Relaxed structures from a DFT study of Si on La's site next to Sr on La's site in La2O3 (P-3m1)

They can include metastable forms and reference structures, such as a clean host or a free molecule. Learned potentials proposed many of the starting structures, and made any amorphous part.

A periodic cell (La46O72SiSr), relaxed in HSE06:
120
Lattice="0 13.5758 0 11.757 -6.7879 0 0 -6.7879 -12.2783" pbc="T T T"
Si 1.949 -5.649 -11.634
O 5.91 -7.942 -11.441
O 7.804 -4.558 -11.362
O 11.754 -4.492 -11.376
O 5.849 -1.151 -11.363
O 9.762 -1.17 -11.429
O 1.966 -1.08 -11.436
O 3.922 2.311 -11.368
O 9.83 -7.95 -11.347
O 1.961 -7.267 -11.308
O 3.355 -4.845 -11.313
O 7.873 2.234 -11.338
O 0.574 -4.856 -11.224
La 7.848 -9.067 -10.739
La 5.785 -5.709 -10.697
La 9.803 -5.662 -10.731
La 0.094 -2.334 -10.744
La 3.833 -2.309 -10.697
La 7.823 -2.283 -10.747
La 5.874 1.129 -10.73
La 9.902 1.076 -10.731
La 1.958 1.158 -10.748
La 0 4.615 -10.697
La 3.911 4.636 -10.706
O 1.951 3.635 -9.35
O 9.999 -10.31 -9.331
O 5.682 -3.521 -9.335
O 7.803 -6.786 -9.208
O 9.831 -3.395 -9.223
O 0.005 0.013 -9.213
O 3.912 -0.017 -9.229
O 7.863 -0.022 -9.201
O 5.845 3.417 -9.224
O 4.256 -6.968 -9.132
O 1.98 -2.997 -9.135
O 11.441 -0.219 -9.108
La 0.009 9.045 -7.754
La 9.826 -7.913 -7.716
La 7.815 -4.575 -7.686
La 3.91 -4.538 -7.738
La 11.709 -4.502 -7.695
La 1.963 -1.111 -7.706
La 5.865 -1.128 -7.702
La 9.774 -1.137 -7.684
La 7.867 2.221 -7.707
La 3.962 2.295 -7.71
La 5.894 5.645 -7.686
La 1.937 5.678 -7.747
O 7.767 -2.331 -7.07
O 5.896 1.13 -7.069
O 1.957 1.241 -7.083
O 7.914 4.467 -7.086
O 1.959 7.929 -7.11
O 11.731 -9.061 -7.03
O 9.788 -5.659 -7.038
O 5.867 -5.637 -6.989
O 3.957 -2.283 -7.021
O 9.806 1.162 -6.999
O 0.013 4.502 -6.991
O 3.883 4.516 -7.023
O 9.773 -7.916 -5.286
O 1.977 -1.103 -5.251
O 5.888 -1.123 -5.27
O 3.952 2.253 -5.278
O 1.943 5.7 -5.29
O 0.018 9.033 -5.26
O 7.82 -4.554 -5.24
O 3.9 -4.544 -5.249
O 11.733 -4.531 -5.21
O 9.766 -1.122 -5.217
O 7.846 2.255 -5.243
O 5.916 5.642 -5.218
La 1.969 1.164 -4.665
La 11.744 -9.042 -4.629
La 5.858 -5.669 -4.579
La 9.775 -5.676 -4.583
La 3.939 -2.275 -4.632
La 7.834 -2.298 -4.582
La 5.899 1.116 -4.609
La 9.82 1.144 -4.586
La 0.002 4.548 -4.606
La 3.889 4.542 -4.627
La 7.863 4.509 -4.603
La 1.951 7.921 -4.605
O 2.068 3.45 -3.176
O 11.735 -6.915 -3.133
O 9.698 -3.372 -3.102
O 5.819 -3.349 -3.053
O 3.922 0.028 -3.084
O 9.836 3.408 -3.066
O 0.018 6.763 -3.058
O 1.957 10.239 -3.054
O 7.74 0.024 -3.001
O 5.842 3.342 -3.03
O 3.921 6.747 -3.049
O 7.897 6.785 -3.03
Sr 11.714 -4.508 -1.765
La 1.938 -1.151 -1.733
La 3.936 2.285 -1.713
La 5.877 -1.126 -1.553
La 1.955 5.653 -1.554
La 9.806 5.667 -1.551
La 7.889 -4.553 -1.506
La 9.826 -1.167 -1.515
La 7.801 2.227 -1.516
La 11.751 2.292 -1.522
La 5.856 5.64 -1.521
La 3.925 9.093 -1.519
O 1.944 1.14 -1.023
O 7.848 -2.279 -0.872
O 9.799 1.121 -0.885
O 0.015 4.496 -0.852
O 7.817 4.503 -0.895
O 1.963 7.948 -0.903
O 5.877 7.918 -0.882
O 9.835 -5.656 -0.829
O 3.826 -2.201 -0.847
O 5.779 1.175 -0.826
O 3.917 4.435 -0.833
O 0.088 11.359 -0.831

A periodic cell (La46O72SiSr, charge -2), relaxed in HSE06:
120
Lattice="0 13.5758 0 11.757 -6.7879 0 0 -6.7879 -12.2783" pbc="T T T"
O 11.617 -11.234 -11.521
O 1.942 -1.063 -11.457
O 5.968 -7.971 -11.42
O 9.838 -7.905 -11.372
O 3.652 -5.063 -11.352
O 7.894 -4.533 -11.391
O 5.871 -1.162 -11.365
O 9.765 -1.173 -11.433
O 3.937 2.233 -11.433
O 7.845 2.216 -11.353
O 0.029 2.32 -11.413
O 2.229 -7.447 -11.321
La 0.083 -2.302 -10.771
La 1.967 1.135 -10.751
La 9.88 1.095 -10.751
La 7.905 -9.094 -10.738
La 5.969 -5.713 -10.733
La 9.875 -5.628 -10.729
Sr 3.827 -2.4 -10.716
La 7.824 -2.276 -10.741
La 5.866 1.072 -10.729
La 4.001 4.471 -10.738
La 0.026 4.618 -10.686
Si 2.72 -6.102 -10.366
O 4.062 -6.891 -9.431
O 1.962 3.561 -9.34
O 9.825 -10.178 -9.18
O 7.795 -6.787 -9.208
O 5.841 -3.562 -9.231
O 9.856 -3.394 -9.231
O 0.011 0.129 -9.195
O 5.826 3.415 -9.235
O 11.417 -0.282 -9.149
O 7.78 -0.033 -9.149
O 3.905 0.174 -9.115
O 1.824 -2.985 -9.02
La 0.079 9.129 -7.791
La 9.779 -7.928 -7.71
La 7.765 -4.563 -7.694
La 11.705 -4.512 -7.663
La 3.86 -4.444 -7.728
La 1.95 -1.052 -7.682
La 5.878 -1.095 -7.709
La 9.775 -1.135 -7.683
La 7.883 2.234 -7.693
La 3.916 2.269 -7.669
La 5.868 5.62 -7.701
La 1.867 5.732 -7.739
O 5.782 -5.686 -7.053
O 7.787 -2.325 -7.059
O 7.805 4.496 -7.071
O 3.852 4.576 -7.076
O 11.723 -8.987 -6.997
O 9.76 -5.658 -7.035
O 3.933 -2.227 -7.022
O 5.892 1.159 -7.012
O 9.839 1.166 -7.036
O 1.928 1.265 -7.004
O 0.011 4.519 -6.982
O 1.961 7.982 -6.982
O 9.709 -7.947 -5.319
O 7.771 -4.557 -5.26
O 5.929 -1.129 -5.296
O 5.867 5.634 -5.276
O 1.93 5.751 -5.318
O 0.016 9.104 -5.274
O 3.919 -4.481 -5.222
O 11.709 -4.525 -5.18
O 9.76 -1.119 -5.217
O 1.978 -1.039 -5.169
O 3.917 2.263 -5.191
O 7.877 2.258 -5.236
La 11.728 -8.984 -4.605
La 5.833 -5.69 -4.602
La 9.754 -5.705 -4.578
La 7.838 -2.301 -4.605
La 3.948 -2.209 -4.595
La 5.9 1.123 -4.58
La 9.862 1.151 -4.619
La 7.8 4.52 -4.596
La 0.027 4.563 -4.575
La 3.836 4.561 -4.619
La 1.936 7.969 -4.599
La 1.916 1.219 -4.505
O 1.96 3.672 -3.272
O 11.466 -6.934 -3.185
O 4.2 -0.118 -3.074
O 11.753 0.075 -3.13
O 7.804 6.74 -3.102
O 3.936 6.758 -3.08
O 5.898 -3.375 -3.036
O 9.737 -3.431 -3.046
O 7.83 -0.011 -2.997
O 5.91 3.328 -3.047
O 9.848 3.422 -3.021
O 1.97 10.278 -3.03
O 1.922 1.16 -1.855
La 2.028 -1.114 -1.592
La 5.934 -1.147 -1.56
La 9.805 -1.109 -1.554
La 3.958 2.191 -1.583
La 7.866 2.246 -1.559
La 9.8 5.623 -1.569
La 1.999 5.667 -1.564
La 3.94 9.059 -1.57
La 7.831 -4.553 -1.542
La 11.667 -4.5 -1.547
La 5.844 5.595 -1.508
La 0.032 9.119 -1.544
O 0.02 4.564 -0.993
O 9.758 -5.708 -0.921
O 3.922 -2.27 -0.863
O 7.906 -2.306 -0.872
O 9.849 1.146 -0.895
O 3.901 4.381 -0.922
O 7.808 4.494 -0.897
O 5.871 7.881 -0.903
O 1.972 7.963 -0.949
O 5.913 1.146 -0.844
O 0.121 11.414 -0.814

A periodic cell (La46O72SiSr), relaxed in DD-r2SCAN (22.5% exact exchange):
120
Lattice="0 13.59 0 11.7693 -6.795 0 0 -6.795 -12.2225" pbc="T T T"
Si 1.954 -5.655 -11.571
O 5.912 -7.944 -11.387
O 9.783 -1.166 -11.374
O 1.973 -1.088 -11.379
O 9.843 -7.955 -11.293
O 3.357 -4.854 -11.252
O 7.814 -4.561 -11.308
O 11.768 -4.493 -11.317
O 5.856 -1.151 -11.307
O 7.884 2.239 -11.284
O 3.929 2.314 -11.311
O 1.966 -7.268 -11.247
O 0.583 -4.864 -11.164
La 7.857 -9.073 -10.682
La 9.814 -5.667 -10.678
La 0.094 -2.334 -10.692
La 7.837 -2.282 -10.689
La 5.886 1.132 -10.676
La 9.915 1.082 -10.682
La 1.962 1.157 -10.687
La 3.917 4.639 -10.655
La 5.795 -5.711 -10.648
La 3.843 -2.313 -10.646
La 0.006 4.622 -10.647
O 9.993 -10.307 -9.285
O 5.711 -3.512 -9.288
O 1.956 3.616 -9.3
O 7.806 -6.793 -9.176
O 9.841 -3.386 -9.185
O 0.015 0 -9.181
O 3.914 -0.022 -9.189
O 7.882 -0.019 -9.171
O 5.855 3.43 -9.189
O 4.242 -6.963 -9.078
O 1.985 -3.026 -9.08
O 11.475 -0.203 -9.057
La 9.84 -7.925 -7.691
La 7.824 -4.573 -7.662
La 3.909 -4.547 -7.714
La 11.73 -4.502 -7.671
La 1.967 -1.115 -7.672
La 5.872 -1.131 -7.679
La 9.79 -1.135 -7.651
La 7.882 2.229 -7.683
La 3.962 2.299 -7.685
La 1.945 5.693 -7.721
La 5.902 5.655 -7.652
La 0.021 9.048 -7.732
O 5.904 1.133 -7.05
O 1.961 1.237 -7.055
O 7.922 4.477 -7.058
O 1.964 7.937 -7.066
O 11.745 -9.072 -7.003
O 9.803 -5.664 -7.023
O 5.878 -5.639 -6.964
O 3.964 -2.285 -6.994
O 7.78 -2.326 -7.041
O 9.818 1.165 -6.974
O 0.018 4.508 -6.965
O 3.891 4.521 -6.996
O 9.788 -7.922 -5.258
O 1.95 5.705 -5.258
O 7.835 -4.554 -5.216
O 3.908 -4.548 -5.221
O 11.748 -4.534 -5.191
O 1.98 -1.108 -5.217
O 5.896 -1.121 -5.243
O 9.782 -1.122 -5.19
O 3.956 2.256 -5.248
O 7.856 2.26 -5.219
O 5.922 5.652 -5.191
O 0.02 9.042 -5.233
La 11.757 -9.057 -4.607
La 5.87 -5.669 -4.554
La 9.792 -5.677 -4.563
La 3.947 -2.279 -4.607
La 7.845 -2.294 -4.559
La 5.908 1.121 -4.591
La 9.831 1.146 -4.561
La 1.969 1.165 -4.636
La 3.898 4.548 -4.603
La 7.871 4.517 -4.576
La 0.006 4.551 -4.579
La 1.956 7.931 -4.574
O 2.063 3.446 -3.155
O 11.756 -6.907 -3.119
O 9.719 -3.373 -3.089
O 3.927 0.026 -3.066
O 5.836 -3.356 -3.04
O 7.762 0.023 -2.995
O 5.858 3.355 -3.023
O 9.844 3.413 -3.049
O 0.019 6.775 -3.037
O 3.927 6.759 -3.029
O 7.9 6.793 -3.018
O 1.961 10.238 -3.041
Sr 11.734 -4.514 -1.759
La 1.944 -1.146 -1.729
La 3.939 2.286 -1.709
La 5.884 -1.125 -1.553
La 1.959 5.657 -1.552
La 9.821 5.676 -1.55
La 7.898 -4.552 -1.508
La 9.838 -1.166 -1.518
La 7.816 2.236 -1.517
La 5.868 5.648 -1.522
La -0.001 9.087 -1.521
La 3.929 9.097 -1.518
O 1.949 1.142 -1.009
O 7.855 -2.277 -0.874
O 9.811 1.125 -0.884
O 0.017 4.498 -0.851
O 7.832 4.512 -0.894
O 5.887 7.928 -0.881
O 1.967 7.952 -0.898
O 9.85 -5.658 -0.831
O 3.832 -2.203 -0.848
O 5.788 1.179 -0.829
O 3.925 4.436 -0.833
O 0.093 11.373 -0.832

A periodic cell (La46O72SiSr, charge -2), relaxed in DD-r2SCAN (22.5% exact exchange):
120
Lattice="0 13.59 0 11.7693 -6.795 0 0 -6.795 -12.2225" pbc="T T T"
O 11.638 -11.256 -11.454
O 5.973 -7.979 -11.361
O 9.787 -1.182 -11.376
O 1.95 -1.071 -11.398
O 3.946 2.231 -11.374
O 9.854 -7.921 -11.319
O 2.233 -7.46 -11.258
O 3.654 -5.081 -11.293
O 7.906 -4.543 -11.336
O 5.884 -1.165 -11.308
O 7.858 2.216 -11.304
O 0.031 2.317 -11.348
La 7.917 -9.107 -10.684
La 5.978 -5.717 -10.681
La 9.884 -5.644 -10.673
Sr 3.84 -2.4 -10.659
La 0.088 -2.31 -10.713
La 7.837 -2.282 -10.682
La 1.975 1.128 -10.692
La 5.88 1.07 -10.674
La 9.89 1.092 -10.693
La 4.009 4.468 -10.685
La 0.034 4.619 -10.635
Si 2.724 -6.116 -10.317
O 4.059 -6.897 -9.382
O 1.973 3.543 -9.285
O 7.818 -6.798 -9.175
O 5.855 -3.553 -9.197
O 9.863 -3.399 -9.181
O 0.017 0.101 -9.152
O 5.846 3.411 -9.196
O 9.833 -10.197 -9.147
O 11.443 -0.272 -9.094
O 7.807 -0.037 -9.119
O 3.913 0.15 -9.08
O 1.857 -3.01 -8.977
La 0.092 9.106 -7.774
La 9.805 -7.946 -7.683
La 7.788 -4.57 -7.666
La 3.86 -4.457 -7.706
La 5.884 -1.109 -7.685
La 7.896 2.234 -7.667
La 5.883 5.625 -7.673
La 1.879 5.732 -7.703
La 11.73 -4.52 -7.633
La 1.96 -1.066 -7.649
La 9.789 -1.143 -7.646
La 3.923 2.268 -7.639
O 11.743 -9.02 -6.976
O 5.799 -5.693 -7.034
O 9.782 -5.67 -7.009
O 7.799 -2.33 -7.028
O 3.945 -2.24 -6.99
O 5.903 1.152 -6.993
O 9.852 1.162 -7.007
O 1.938 1.255 -6.976
O 7.822 4.5 -7.045
O 3.869 4.574 -7.048
O 0.018 4.516 -6.95
O 1.972 7.976 -6.938
O 9.735 -7.96 -5.288
O 5.937 -1.135 -5.268
O 5.882 5.639 -5.252
O 1.941 5.74 -5.277
O 7.792 -4.567 -5.232
O 3.93 -4.496 -5.195
O 11.732 -4.538 -5.153
O 9.78 -1.128 -5.185
O 3.927 2.258 -5.17
O 7.888 2.257 -5.212
O 0.022 9.096 -5.245
O 1.985 -1.054 -5.146
La 11.751 -9.013 -4.585
La 5.848 -5.698 -4.58
La 9.776 -5.715 -4.554
La 7.85 -2.305 -4.577
La 3.958 -2.224 -4.57
La 5.911 1.118 -4.56
La 9.874 1.149 -4.592
La 7.817 4.521 -4.571
La 3.857 4.555 -4.589
La 1.947 7.967 -4.563
La 1.927 1.205 -4.475
La 0.031 4.556 -4.543
O 11.513 -6.941 -3.161
O 1.976 3.644 -3.235
O 4.187 -0.115 -3.062
O 7.823 6.745 -3.084
O 3.948 6.762 -3.06
O 0.001 6.856 -3.099
O 5.907 -3.383 -3.028
O 9.759 -3.435 -3.037
O 7.84 -0.013 -2.994
O 5.914 3.343 -3.044
O 9.86 3.415 -3.013
O 1.974 10.269 -3.023
O 1.93 1.153 -1.819
La 2.031 -1.117 -1.591
La 5.941 -1.15 -1.554
La 9.825 -1.118 -1.554
La 3.957 2.194 -1.577
La 7.879 2.246 -1.559
La 9.817 5.624 -1.565
La 2.006 5.665 -1.557
La 3.948 9.061 -1.569
La 7.845 -4.563 -1.542
La 11.692 -4.515 -1.54
La 5.855 5.599 -1.507
La 0.036 9.117 -1.539
O 0.026 4.56 -0.986
O 9.774 -5.719 -0.921
O 3.93 -2.278 -0.863
O 7.913 -2.308 -0.877
O 9.86 1.142 -0.893
O 3.913 4.385 -0.913
O 7.824 4.494 -0.897
O 5.883 7.888 -0.904
O 1.979 7.965 -0.944
O 5.922 1.146 -0.846
O 0.126 11.414 -0.812

A periodic cell (La46O72SiSr), relaxed in r2SCAN:
120
Lattice="0 13.632 0 11.8057 -6.816 0 0 -6.816 -12.2535" pbc="T T T"
Si 1.961 -5.673 -11.594
O 5.929 -7.969 -11.415
O 9.814 -1.17 -11.403
O 1.98 -1.092 -11.407
O 9.873 -7.979 -11.322
O 1.972 -7.294 -11.264
O 3.371 -4.867 -11.269
O 7.839 -4.576 -11.337
O 11.804 -4.506 -11.346
O 5.874 -1.155 -11.337
O 7.907 2.246 -11.313
O 3.941 2.322 -11.34
O 0.581 -4.876 -11.19
La 7.881 -9.101 -10.708
La 5.814 -5.728 -10.673
La 9.845 -5.684 -10.704
La 0.093 -2.339 -10.717
La 3.856 -2.322 -10.673
La 7.861 -2.29 -10.714
La 5.903 1.134 -10.702
La 9.944 1.086 -10.707
La 1.968 1.161 -10.712
La 0.007 4.636 -10.674
La 3.928 4.653 -10.681
O 10.022 -10.338 -9.309
O 5.73 -3.522 -9.311
O 1.962 3.626 -9.324
O 7.829 -6.815 -9.198
O 9.871 -3.396 -9.209
O 0.016 0 -9.206
O 3.926 -0.022 -9.212
O 7.907 -0.02 -9.194
O 5.873 3.441 -9.211
O 4.257 -6.986 -9.1
O 1.99 -3.034 -9.102
O 11.509 -0.203 -9.079
La 0.02 9.077 -7.755
La 9.87 -7.949 -7.713
La 3.921 -4.561 -7.737
La 7.848 -4.588 -7.684
La 11.766 -4.515 -7.693
La 1.974 -1.118 -7.693
La 5.89 -1.135 -7.701
La 9.82 -1.139 -7.673
La 7.906 2.236 -7.705
La 3.975 2.306 -7.707
La 1.951 5.711 -7.744
La 5.921 5.671 -7.674
O 7.805 -2.334 -7.058
O 5.923 1.136 -7.069
O 1.967 1.241 -7.073
O 7.946 4.49 -7.074
O 1.97 7.962 -7.088
O 11.781 -9.099 -7.021
O 5.895 -5.656 -6.981
O 9.833 -5.681 -7.042
O 3.977 -2.293 -7.012
O 9.849 1.17 -6.992
O 0.019 4.522 -6.984
O 3.902 4.534 -7.014
O 9.818 -7.946 -5.272
O 5.915 -1.125 -5.257
O 3.969 2.262 -5.262
O 1.955 5.723 -5.273
O 3.92 -4.563 -5.236
O 7.859 -4.569 -5.229
O 11.784 -4.547 -5.207
O 1.987 -1.111 -5.229
O 9.812 -1.125 -5.202
O 7.88 2.266 -5.232
O 5.94 5.669 -5.202
O 0.02 9.071 -5.248
La 11.792 -9.084 -4.617
La 5.888 -5.687 -4.564
La 9.822 -5.694 -4.573
La 3.96 -2.287 -4.618
La 7.87 -2.303 -4.568
La 5.927 1.123 -4.601
La 1.974 1.169 -4.647
La 9.863 1.15 -4.571
La 7.896 4.531 -4.585
La 0.006 4.565 -4.589
La 3.908 4.562 -4.613
La 1.962 7.956 -4.584
O 2.066 3.456 -3.166
O 11.792 -6.925 -3.127
O 9.75 -3.386 -3.098
O 3.943 0.026 -3.072
O 9.876 3.426 -3.059
O 5.854 -3.367 -3.048
O 7.785 0.023 -3.001
O 5.878 3.364 -3.029
O 0.021 6.798 -3.046
O 3.936 6.78 -3.037
O 7.926 6.814 -3.024
O 1.967 10.267 -3.048
Sr 11.772 -4.528 -1.758
La 1.952 -1.151 -1.738
La 3.953 2.292 -1.716
La 5.902 -1.128 -1.56
La 1.965 5.676 -1.558
La 9.851 5.693 -1.556
La 7.921 -4.568 -1.515
La 9.868 -1.168 -1.524
La 7.839 2.242 -1.523
La 5.886 5.665 -1.529
La 0 9.117 -1.527
La 3.941 9.126 -1.524
O 1.959 1.144 -1.011
O 7.88 -2.285 -0.877
O 3.844 -2.21 -0.851
O 9.843 1.129 -0.888
O 0.017 4.515 -0.854
O 7.857 4.526 -0.896
O 1.973 7.978 -0.899
O 5.904 7.952 -0.885
O 9.878 -5.677 -0.832
O 5.806 1.182 -0.831
O 3.936 4.45 -0.837
O 0.094 11.41 -0.836

A periodic cell (La46O72SiSr, charge -2), relaxed in r2SCAN:
120
Lattice="0 13.632 0 11.8057 -6.816 0 0 -6.816 -12.2535" pbc="T T T"
O 11.68 -11.293 -11.477
O 5.989 -8.003 -11.389
O 7.929 -4.557 -11.364
O 9.817 -1.186 -11.404
O 1.956 -1.074 -11.425
O 3.958 2.238 -11.402
O 0.03 2.324 -11.378
O 9.883 -7.946 -11.348
O 2.233 -7.482 -11.288
O 3.662 -5.081 -11.318
O 5.903 -1.168 -11.338
O 7.883 2.224 -11.332
La 7.939 -9.134 -10.708
La 5.995 -5.734 -10.705
La 9.913 -5.662 -10.699
Sr 3.854 -2.41 -10.688
La 0.087 -2.315 -10.739
La 7.862 -2.289 -10.707
La 1.98 1.133 -10.717
La 5.899 1.075 -10.7
La 9.92 1.095 -10.718
La 4.018 4.483 -10.709
La 0.035 4.632 -10.662
Si 2.726 -6.128 -10.342
O 4.069 -6.916 -9.399
O 1.978 3.55 -9.312
O 9.865 -10.228 -9.169
O 7.841 -6.819 -9.198
O 5.873 -3.562 -9.218
O 9.895 -3.409 -9.204
O 0.017 0.101 -9.179
O 5.862 3.42 -9.221
O 11.483 -0.273 -9.118
O 7.834 -0.036 -9.142
O 3.926 0.147 -9.102
O 1.865 -3.023 -8.998
La 0.092 9.137 -7.797
La 9.834 -7.971 -7.705
La 7.813 -4.585 -7.687
La 3.874 -4.472 -7.727
La 11.766 -4.534 -7.655
La 1.968 -1.07 -7.672
La 5.903 -1.113 -7.707
La 9.821 -1.148 -7.668
La 7.922 2.24 -7.689
La 3.937 2.272 -7.662
La 5.9 5.643 -7.694
La 1.886 5.75 -7.725
O 7.845 4.513 -7.063
O 3.88 4.585 -7.066
O 11.78 -9.047 -6.996
O 5.819 -5.711 -7.05
O 9.812 -5.689 -7.027
O 7.825 -2.338 -7.045
O 3.959 -2.247 -7.007
O 5.923 1.155 -7.011
O 9.885 1.165 -7.026
O 1.944 1.257 -6.993
O 0.019 4.529 -6.968
O 1.978 8.001 -6.959
O 9.764 -7.986 -5.302
O 5.957 -1.138 -5.281
O 5.899 5.656 -5.264
O 1.948 5.758 -5.292
O 0.023 9.126 -5.26
O 7.816 -4.582 -5.245
O 11.767 -4.552 -5.168
O 3.943 -4.51 -5.209
O 1.992 -1.057 -5.159
O 9.81 -1.131 -5.198
O 3.94 2.264 -5.184
O 7.914 2.263 -5.225
La 11.788 -9.04 -4.595
La 5.867 -5.716 -4.589
La 9.806 -5.733 -4.563
La 7.875 -2.313 -4.587
La 3.97 -2.231 -4.58
La 5.93 1.122 -4.571
La 9.906 1.152 -4.603
La 7.841 4.534 -4.582
La 0.032 4.57 -4.553
La 3.869 4.568 -4.599
La 1.954 7.992 -4.574
La 1.933 1.209 -4.489
O 11.549 -6.962 -3.172
O 1.981 3.653 -3.248
O 4.199 -0.114 -3.07
O 5.935 3.352 -3.051
O 3.959 6.782 -3.067
O 7.848 6.764 -3.093
O 0.003 6.878 -3.109
O 5.926 -3.393 -3.035
O 9.786 -3.445 -3.042
O 7.863 -0.014 -2.998
O 9.891 3.427 -3.019
O 1.982 10.3 -3.031
O 1.936 1.157 -1.814
La 5.959 -1.153 -1.56
La 2.037 -1.121 -1.597
La 9.853 -1.121 -1.56
La 3.971 2.202 -1.584
La 7.903 2.252 -1.565
La 9.847 5.64 -1.571
La 2.012 5.685 -1.562
La 3.96 9.089 -1.575
La 7.869 -4.576 -1.548
La 11.728 -4.528 -1.542
La 5.874 5.616 -1.514
La 0.035 9.146 -1.546
O 0.026 4.575 -0.986
O 9.805 -5.737 -0.921
O 3.941 -2.285 -0.865
O 7.936 -2.315 -0.877
O 9.891 1.145 -0.896
O 3.925 4.4 -0.917
O 7.848 4.508 -0.899
O 5.902 7.912 -0.907
O 1.984 7.99 -0.945
O 5.939 1.149 -0.847
O 0.125 11.449 -0.817
